According to r²SCAN, glassy Se0.48Ge0.35As0.17 (remark: a learned potential made the glass) has a DC dielectric constant of 13.7.

At the r2SCAN+rVV10 level, melt-quenched amorphous 35.1In₂O₃–48.6SnO₂–16.2GeO₂ (mol%) (remark: a learned potential made the glass) shows a density of 6.536 g/cm3, a modulus of elasticity of 112 GPa, a mean number of nearest neighbours around a cation of 5.65, an average bond distance of 2.090 Å and a formation energy per atom of -1.77 eV atom⁻¹.

At the r2SCAN with HSE06's shift level, glassy yttrium zirconium oxynitride (Y0.66Zr0.34O1.548N0.081) (remark: a learned potential made the glass) shows a calculated E_Tauc of 4.15 eV and a refractive index at 633 nm of 2.083.

According to r2SCAN+rVV10, glassy Se0.39As0.34Ge0.27 (remark: a learned potential made the glass) has a density of 4.656 g/cm3, a modulus of elasticity of 26.2 GPa, a CN_avg of 2.88, an average bond distance of 2.444 Å and a formation energy per atom of -0.0535 eV atom⁻¹.

At the r²SCAN level, glassy InSnZnOx (In:Sn:Zn = 69:21:10) (remark: a learned potential made the glass) shows a DC dielectric constant of 15.7.

At the r2SCAN+rVV10 level, glassy Hf0.76Ti0.24Ox (remark: a learned potential made the glass) shows a density of 8.225 g/cm3, a modulus of elasticity of 144 GPa, a mean number of nearest neighbours around a cation of 6.30, an average bond distance of 2.075 Å and a formation energy per atom of -3.63 eV atom⁻¹.

At the r2SCAN with HSE06's shift level, glassy Se0.58Te0.3As0.12 (remark: a learned potential made the glass) shows a refractive index at 1550 nm of 3.489.

At the r2SCAN with HSE06's shift level, amorphous Hf65Y35 oxide (remark: a learned potential made the glass) shows a calculated E_Tauc of 5.49 eV and a refractive index at 633 nm of 2.036.

At the r²SCAN level, glassy hafnium yttrium oxynitride (Hf0.5Y0.5O1.384N0.244) (remark: a learned potential made the glass) shows a DC dielectric constant of 20.0.

At the r2SCAN+rVV10 level, glassy Te0.72Ge0.15Sb0.13 (remark: a learned potential made the glass) shows a density of 5.630 g/cm3, a modulus of elasticity of 21.4 GPa, a CN_avg of 2.61 and a formation energy per atom of 0.0501 eV atom⁻¹.

According to r2SCAN with HSE06's shift, glassy Te0.31Ge0.29Si0.24Se0.16 (remark: a learned potential made the glass; this method failed a lab check: Tauc gap, between like materials) has a calculated E_Tauc of 0.825 eV.

At the r2SCAN+rVV10 level, glassy Si-C-N (36 at.% C and 14 at.% N, balance Si, density 2.302 g/cm³) (remark: a learned potential made the glass) shows a modulus of elasticity of 171 GPa, an average bond distance of 1.916 Å, a formation energy per atom of 0.0618 eV atom⁻¹ and a scalar pressure of -9.3 GPa.

According to r²SCAN, glassy Si0.5B0.25Ti0.25O1.88 (remark: a learned potential made the glass) has a DC dielectric constant of 5.46.

At the r2SCAN with HSE06's shift level, glassy In0.56Mg0.21Ga0.16W0.07O1.5 (remark: a learned potential made the glass) shows a calculated E_Tauc of 2.99 eV and a refractive index at 633 nm of 2.029.

At the r²SCAN level, glassy S0.51Se0.34Si0.15 (remark: a learned potential made the glass) shows a DC dielectric constant of 5.21.

At the r²SCAN level, glassy barium aluminum silicon boron oxynitride (Ba0.39Al0.33Si0.18B0.1O0.787N0.405) (remark: a learned potential made the glass) shows a DC dielectric constant of 11.9.

According to r2SCAN+rVV10, glassy Ge0.45Se0.28Te0.19As0.08 (remark: a learned potential made the glass) has a density of 5.001 g/cm3, a modulus of elasticity of 28.2 GPa, a CN_avg of 3.00, an average bond distance of 2.548 Å and a formation energy per atom of -0.0301 eV atom⁻¹.

At the r2SCAN with HSE06's shift level, glassy Ta0.5Al0.33Ba0.17O1.92 (remark: a learned potential made the glass) shows a calculated E_Tauc of 5.01 eV and a refractive index at 633 nm of 1.899.

According to r2SCAN with HSE06's shift, amorphous Si61N25H14 at 2.332 g/cm³ (remark: a learned potential made the glass; this method failed a lab check: refractive index) has a refractive index at 633 nm of 3.235.

According to r²SCAN, glassy indium tin oxide (Sn/(In+Sn) = 0.16) (remark: a learned potential made the glass) has a DC dielectric constant of 16.5.

According to r2SCAN+rVV10, amorphous Ge6Te74Se20 (remark: a learned potential made the glass) has a density of 5.421 g/cm3, a modulus of elasticity of 18.3 GPa, a CN_avg of 2.34, an average bond distance of 2.717 Å and a formation energy per atom of 0.0751 eV atom⁻¹.

According to a learned potential, glassy Mg0.51Si0.49O1.49 has a density of 2.619 g/cm3, an atomic density (N) of 78.55 atoms/nm³ and a mean cation co-ordination number of 4.375.

At the r²SCAN level, glassy hafnium silicon oxynitride (Hf0.77Si0.23O1.854N0.098) (remark: a learned potential made the glass) shows a DC dielectric constant of 14.8.

According to r²SCAN, glassy Si0.5Al0.31Zr0.19O1.85 (remark: a learned potential made the glass) has a DC dielectric constant of 7.78.

At the a learned potential level, glassy Te0.6As0.21Ge0.1Ga0.09 shows a density of 5.252 g/cm3, an atomic density (N) of 29.89 atoms/nm³ and a ⟨CN⟩ of 2.719.

At the r²SCAN level, glassy Ta0.54Mg0.33Hf0.13O1.94 (remark: a learned potential made the glass) shows a DC dielectric constant of 15.2.

At the r²SCAN level, glassy hafnium aluminum zirconium lanthanum oxynitride (Hf0.42Al0.29Zr0.2La0.09O1.479N0.221) (remark: a learned potential made the glass) shows a DC dielectric constant of 17.7.

According to r²SCAN, glassy Hf0.68Ti0.32Ox (remark: a learned potential made the glass) has a DC dielectric constant of 21.0.

At the r2SCAN with HSE06's shift level, glassy Se0.42As0.35Ge0.23 (remark: a learned potential made the glass) shows a refractive index at 1550 nm of 3.094.

At the r²SCAN level, amorphous Fe66Zr18B16 (remark: a learned potential made the glass) shows a density of 7.161 g/cm3, a CN_avg of 12.0, an average bond distance of 2.610 Å and a formation energy per atom of -0.0154 eV atom⁻¹.

At the r2SCAN with HSE06's shift level, amorphous Si34Te66 (remark: a learned potential made the glass) shows a refractive index at 1550 nm of 2.931.

At the r²SCAN level, glassy silicon calcium oxynitride (Si0.69Ca0.31O0.432N0.839) (remark: a learned potential made the glass) shows a DC dielectric constant of 10.3.